DFT results

1. C12H12Eu2O16 (space group No. 2): r²SCAN+rVV10 electron affinity of the monolayer 5.94 eV, net magnetic moment of the monolayer 6 μB per formula unit, overall nucleus-to-nucleus thickness of the 2D sheet 10.93 Å, center-to-center distance between adjacent layers in the bulk 7.81 Å, minimum interlayer atom–atom distance 1.70 Å
2. C6H12CaO12Zn (space group No. 15): r²SCAN+rVV10 electron affinity of the monolayer 1.75 eV, overall nucleus-to-nucleus thickness of the 2D sheet 6.58 Å, center-to-center distance between adjacent layers in the bulk 5.72 Å, minimum interlayer atom–atom distance 1.85 Å
3. indium vanadium telluride In2VTe4 (space group No. 164): r²SCAN+rVV10 electron affinity of the monolayer 3.80 eV, net magnetic moment of the monolayer 3 μB per formula unit, overall nucleus-to-nucleus thickness of the 2D sheet 10.87 Å, lattice strain on going from bulk to free-standing monolayer 0.0 %, center-to-center distance between adjacent layers in the bulk 14.26 Å, minimum interlayer atom–atom distance 4.20 Å
4. SnAgH2F8 (space group No. 2): r²SCAN+rVV10 electron affinity of the monolayer 8.00 eV, overall nucleus-to-nucleus thickness of the 2D sheet 2.76 Å, center-to-center distance between adjacent layers in the bulk 4.44 Å, minimum interlayer atom–atom distance 2.64 Å
5. PdAu2F8 (space group C2/m): r²SCAN+rVV10 electron affinity of the monolayer 7.11 eV, overall nucleus-to-nucleus thickness of the 2D sheet 2.50 Å, center-to-center distance between adjacent layers in the bulk 3.68 Å, minimum interlayer atom–atom distance 2.64 Å
6. copper platinum chloride Cu2PtCl6 (space group No. 148): r²SCAN+rVV10 electron affinity of the monolayer 5.23 eV, overall nucleus-to-nucleus thickness of the 2D sheet 2.74 Å, lattice strain on going from bulk to free-standing monolayer 0.5 %, center-to-center distance between adjacent layers in the bulk 5.70 Å, minimum interlayer atom–atom distance 3.60 Å
7. BeBrF (space group No. 14): r²SCAN+rVV10 electron affinity of the monolayer 1.32 eV, overall nucleus-to-nucleus thickness of the 2D sheet 4.35 Å, center-to-center distance between adjacent layers in the bulk 6.90 Å, minimum interlayer atom–atom distance 3.88 Å
8. nickel platinum telluride NiPt3Te8 (space group No. 12): r²SCAN+rVV10 electron affinity of the monolayer 4.46 eV, overall nucleus-to-nucleus thickness of the 2D sheet 2.85 Å, center-to-center distance between adjacent layers in the bulk 5.28 Å, minimum interlayer atom–atom distance 3.43 Å
9. SnI2 (stannous iodide) (space group No. 186): r²SCAN+rVV10 electron affinity of the monolayer 3.67 eV, overall nucleus-to-nucleus thickness of the 2D sheet 3.74 Å, lattice strain on going from bulk to free-standing monolayer 0.0 %, center-to-center distance between adjacent layers in the bulk 7.05 Å, minimum interlayer atom–atom distance 4.21 Å
10. rubidium lithium lead sulfide RbLiPbS2 (space group No. 12): r²SCAN+rVV10 electron affinity of the monolayer 2.07 eV, overall nucleus-to-nucleus thickness of the 2D sheet 5.87 Å, center-to-center distance between adjacent layers in the bulk 7.44 Å, minimum interlayer atom–atom distance 3.48 Å
11. NbS2ICl (space group No. 2): r²SCAN+rVV10 electron affinity of the monolayer 3.99 eV, overall nucleus-to-nucleus thickness of the 2D sheet 4.06 Å, center-to-center distance between adjacent layers in the bulk 6.57 Å, minimum interlayer atom–atom distance 3.52 Å
12. C16H6O8Pb2 (space group No. 12): r²SCAN+rVV10 electron affinity of the monolayer 2.41 eV, overall nucleus-to-nucleus thickness of the 2D sheet 8.22 Å, center-to-center distance between adjacent layers in the bulk 9.34 Å, minimum interlayer atom–atom distance 2.79 Å
13. AuSbSe (space group No. 29): r²SCAN+rVV10 electron affinity of the monolayer 3.71 eV, overall nucleus-to-nucleus thickness of the 2D sheet 1.89 Å, center-to-center distance between adjacent layers in the bulk 4.18 Å, minimum interlayer atom–atom distance 3.40 Å
14. C10H14Cu2I2N4Se2 (space group P21/c): r²SCAN+rVV10 electron affinity of the monolayer 0.57 eV, overall nucleus-to-nucleus thickness of the 2D sheet 10.63 Å, center-to-center distance between adjacent layers in the bulk 9.54 Å, minimum interlayer atom–atom distance 2.47 Å
15. PbO (space group P63mc): r²SCAN+rVV10 electron affinity of the monolayer 2.12 eV, overall nucleus-to-nucleus thickness of the 2D sheet 2.86 Å, lattice strain on going from bulk to free-standing monolayer -0.2 %, center-to-center distance between adjacent layers in the bulk 6.10 Å, minimum interlayer atom–atom distance 3.85 Å
16. mercury gallium iodide HgGa2I2 (space group No. 166): r²SCAN+rVV10 electron affinity of the monolayer 3.88 eV, overall nucleus-to-nucleus thickness of the 2D sheet 6.17 Å, lattice strain on going from bulk to free-standing monolayer -0.3 %, center-to-center distance between adjacent layers in the bulk 9.45 Å, minimum interlayer atom–atom distance 4.19 Å
17. scandium tantalum sulfide ScTaS4 (space group No. 12): r²SCAN+rVV10 electron affinity of the monolayer 5.98 eV, overall nucleus-to-nucleus thickness of the 2D sheet 2.86 Å, lattice strain on going from bulk to free-standing monolayer 0.0 %, center-to-center distance between adjacent layers in the bulk 5.79 Å, minimum interlayer atom–atom distance 3.55 Å
18. MnGeS4 (space group No. 12): r²SCAN+rVV10 electron affinity of the monolayer 5.96 eV, overall nucleus-to-nucleus thickness of the 2D sheet 2.71 Å, center-to-center distance between adjacent layers in the bulk 5.76 Å, minimum interlayer atom–atom distance 3.60 Å
19. Bi2Sn2Te2S3 (space group P-3m1): r²SCAN+rVV10 electron affinity of the monolayer 4.50 eV, overall nucleus-to-nucleus thickness of the 2D sheet 13.64 Å, lattice strain on going from bulk to free-standing monolayer 0.0 %, center-to-center distance between adjacent layers in the bulk 16.81 Å, minimum interlayer atom–atom distance 3.99 Å
20. magnesium gallium chloride Mg3Ga2Cl8 (space group No. 12): r²SCAN+rVV10 electron affinity of the monolayer 1.59 eV, overall nucleus-to-nucleus thickness of the 2D sheet 5.84 Å, center-to-center distance between adjacent layers in the bulk 7.04 Å, minimum interlayer atom–atom distance 3.33 Å
21. PdPoBr2 (space group No. 11): r²SCAN+rVV10 electron affinity of the monolayer 5.50 eV, overall nucleus-to-nucleus thickness of the 2D sheet 6.91 Å, center-to-center distance between adjacent layers in the bulk 7.93 Å, minimum interlayer atom–atom distance 3.65 Å
22. bismuth magnesium telluride Bi2MgTe4 (space group No. 166): r²SCAN+rVV10 electron affinity of the monolayer 3.94 eV, overall nucleus-to-nucleus thickness of the 2D sheet 10.90 Å, lattice strain on going from bulk to free-standing monolayer -0.3 %, center-to-center distance between adjacent layers in the bulk 13.94 Å, minimum interlayer atom–atom distance 3.96 Å
23. Ga2S3 (space group C2/m): r²SCAN+rVV10 electron affinity of the monolayer 4.19 eV, overall nucleus-to-nucleus thickness of the 2D sheet 6.36 Å, center-to-center distance between adjacent layers in the bulk 9.09 Å, minimum interlayer atom–atom distance 3.62 Å
24. Sb2O3 (antimony sesquioxide) (space group No. 12): r²SCAN+rVV10 electron affinity of the monolayer 1.67 eV, overall nucleus-to-nucleus thickness of the 2D sheet 2.06 Å, center-to-center distance between adjacent layers in the bulk 4.38 Å, minimum interlayer atom–atom distance 3.62 Å